Computed values

* orthorhombic TaNb<sub>2</sub>C<sub>3</sub> in Immm, no. 71: DFT-PBE density of electronic states g(E) within roughly 0.2 eV on either side of the Fermi level 0.340 states/eV per atom
* orthorhombic BaPbHf<sub>2</sub>O<sub>6</sub> in Pmm2, no. 25, +2.4% uniaxial strain along [001], other dimensions held: DFT-PBEsol low-frequency dielectric constant 63.2